## Al4GaP2Sb3 (Cm, #8)
HSE03 results
computed minimum direct band gap: 1.502 eV
mh* (harmonic average over directions): 0.231 m0

## MgZn2Te3 (I-4m2), (100) surface, 4.4 Å film
r²SCAN+D4 results
computed minimum direct band gap: 2.746 eV

## As4Ga4InSb (Imm2, #44), (100) surface plane, 6.2 Å thin film
HSE06 results
computed minimum direct band gap: 1.014 eV

## Br2Li4O (I4/mmm, #139), (100) surface plane, 7.8 Å thin film
HSE12s results
computed minimum direct band gap: 5.474 eV